First-principles data

At the HSE06 on r2SCAN geometries level, an O atom (bonded to 2 In and 2 Zn; 3.68 Å from the defect) (the higher in coupling of 2 such) at interstitial H (charge -1; as a hydroxyl; nearest metals Zn at 2.5 Å, Zn at 2.8 Å, In at 2.8 Å, In at 2.8 Å and Zn at 2.8 Å) in a-InGaZnO (In:Ga:Zn = 5:1:3) (remark: such values missed their lab check; a learned potential made the glass; it may ionize in a larger cell; metals trap two of the electrons, and in HSE06 such forms are almost never as stable as charge +1; includes a lasting rearrangement of the glass; the sign means little, as η is near 1) shows a ¹⁷O C_Q of 2.56 MHz.

At the LDA level, a bilayer of α-In2Se3-type In2S3 (fourfold side up) on α-In2Se3-type In2S3 (fourfold side down) in AbBcA AcBbA stacking (out-of-plane pressure of 8 GPa, stacking labeled bottom to top, anions in uppercase) (remark: not checked against measurements; a layer's own planes slip at some shifts, so it may keep its form only by symmetry) shows an energy (enthalpy) relative to AbBcA BaCcB stacking of 592.72 meV per unit cell and a perpendicular distance between facing atomic planes of neighbouring layers of 3.003 Å.

According to harmonic transition-state theory on rev-vdW-DF2, the reaction SiCl$_{4}$* → SiCl$_{3}$* + Cl* on Si-terminated NbSi$_{2}$(10$\bar{1}$2) precovered with 3.9 CH$_{3}$O per nm² (supercell area of 1.53 nm²) (remark: this method missed its lab check on clean surfaces' barriers; may be too fast, as any rise to the separated fragments isn't counted) has a log10 of the forward rate constant in s⁻¹ at 200 °C of 7.6, a log10 of the forward rate constant in s⁻¹ at 300 °C of 8.4, a log10 of the forward rate constant in s⁻¹ at 400 °C of 9.0 and a decadic logarithm of the reactive sticking coefficient at 300 °C in the absence of blocking by the layer of -4.2.

According to r2SCAN, a Zn atom (neighbours O at 1.97, 1.98, 1.99 and 2.01 Å; nearest metal Ga at 2.83 Å; 5.25 Å from the defect) at an O vacancy with one H 2.2 Å away (charge 0; as H on metal; the missing O was bonded to 4 Zn; the metals nearest to the vacant site are Zn at 1.5 Å, Zn at 2.3 Å, Zn at 2.9 Å, Zn at 3.1 Å and Zn at 3.2 Å) in a-InGaZnO (In:Ga:Zn = 1:1:4) (remark: a learned potential made the glass; it may ionize in a larger cell; this form is never the stable one in HSE06) has an integrated s spin density within the atom's PAW sphere of 0.006 electrons, an on-site p spin magnetisation within the PAW radius of 0.004 electrons and a d-projected spin population within the atomic PAW sphere of 0.000 electrons.

According to TASK, missing O atom near the interface of amorphous ZrO$_{2}$ with amorphous Al$_{2}$O$_{3}$ (distance from interface 1 into the amorphous Al$_{2}$O$_{3}$: 0.1 Å) (remark: one site in one model; shallow levels aren't counted; the defect moves or rebonds away from this site; a lower structure may be missing) has a stable defect charge at E$_{F}$ − E$_{V}$ = 0, with E$_{V}$ that of a-ZrO$_{2}$ of 2 e and a stable charge state at the CBM of amorphous ZrO$_{2}$ of 1 e.

According to DD-RSH-CAM, Pt at an interstitial site in c-BN (remark: this charge state isn't settled) has a d$_{NN}$(Pt–N) at q = +3 of 1.86 Å.

At the r2SCAN+rVV10//rev-vdW-DF2 level, Al(CH3)3 adsorbed on Al-terminated RuAl(100) precovered with 1.9 dmbd per nm² (1.61 nm² cell, dmbd: 2,3-dimethylbutadiene) (remark: the same calculation in rev-vdW-DF2 missed its lab check on clean surfaces; the clean surface's cell may differ in width) shows a change in E$_{ads}$ with respect to the pristine surface (positive = less strongly bound) of 0.40 eV.

At the PBEsol ΔSCF on HSE06 geometries level, a Hf atom (bonded to 7 O at 2.02 to 2.50 Å and 1 Cl at 2.52 Å; bonded to the added Cl; 0.7 Å into the orthorhombic Hf0.5Zr0.5O2 from the interface) at an O vacancy with added Cl (charge +1; 0.6 Å into the orthorhombic Hf0.5Zr0.5O2 from the interface) in a stack of o-phase Hf$_{0.5}$Zr$_{0.5}$O$_{2}$(100) on an amorphous SiO$_{2}$ layer (remark: atoms' shifts narrowly missed their lab check; one small model of the interface; the alloy is an ordered stand-in; the frozen core made Hf's shifts 21% too large in test molecules) shows a Hf 4f core-level shift (CLS) referenced to the same atom in the defect-free cell of 0.55 eV, an initial-state Hf 4f binding energy shift relative to the same atom in the defect-free structure of 0.67 eV and a final-state component of the Hf 4f CLS vs. the same atom in the defect-free cell of -0.12 eV.